First-principles data

Q: What does rev-vdW-DF2 give for a (010)-oriented surface of Ni2Si (No. 59) (5.6 Å slab)?
A: The average DOS within approximately ±0.2 eV of the Fermi level is 0.681 states/eV per atom.

Task: estimate the DFT-r2SCAN result for a (010)-oriented surface of Mo3Nb2Ti (No. 35) (9.0 Å slab).
Answer: average DOS within approximately ±0.2 eV of the Fermi level 1.138 states/eV per atom

Q: What does DFT-HSE06 give for AlGa4Ni5 (No. 123)?
A: The average DOS within approximately ±0.2 eV of the Fermi level is 0.278 states/eV per atom.

Task: estimate the optB88-vdW result for a (110)-oriented surface of Ti4HfC5 (No. 139) (8.7 Å slab).
Answer: average DOS within approximately ±0.2 eV of the Fermi level 0.169 states/eV per atom

Task: estimate the DFT-r2SCAN result for the (100) surface of AuAg2In (I-4m2) (8.3 Å film) (remark: doubtful).
Answer: average DOS within approximately ±0.2 eV of the Fermi level 0.300 states/eV per atom

Q: What does DFT-HSE06 give for a (10-10)-oriented surface of Co2Fe7 (No. 164) (3.4 Å slab)?
A: The average DOS within approximately ±0.2 eV of the Fermi level is 0.298 states/eV per atom, the spin polarization ratio near the Fermi energy is -8.06 % and the maximum atom-resolved spin moment is 3.237 μB.

Task: estimate the DFT-PBEsol result for a (10-10)-oriented film of SnAuSc (approximately 8 Å thick, indexed in the ordered unit cell, with Ag on the outermost Au sites).
Answer: average DOS within approximately ±0.2 eV of the Fermi level 0.690 states/eV per atom

Task: estimate the HISS result for a (10-10) film of Hf6Sb2As (about 13 Å thick (on the ordered crystal's own axes), with Nb for the outermost Hf).
Answer: average DOS within approximately ±0.2 eV of the Fermi level 0.545 states/eV per atom

Task: estimate the DFT-PBEsol result for AuPd2Hf (No. 123).
Answer: average DOS within approximately ±0.2 eV of the Fermi level 0.325 states/eV per atom, mean magnitude of the group velocity on the Fermi surface 6.054 10⁵ m/s, modulus of rigidity (Hill average) 60.30 GPa, VRH-averaged elastic modulus E 163.0 GPa, C11 220.5 GPa and C12 188.0 GPa

Task: estimate the DFT-r2SCAN result for a (110)-oriented surface of Ti5S4 (No. 87) (19.7 Å slab).
Answer: average DOS within approximately ±0.2 eV of the Fermi level 0.695 states/eV per atom

Task: estimate the WC result for Pd2YSi2 (No. 139).
Answer: average DOS within approximately ±0.2 eV of the Fermi level 0.507 states/eV per atom

Q: What does HISS give for a (101)-oriented surface of PtNb2 (No. 140) (10.0 Å slab)?
A: The average DOS within approximately ±0.2 eV of the Fermi level is 0.724 states/eV per atom.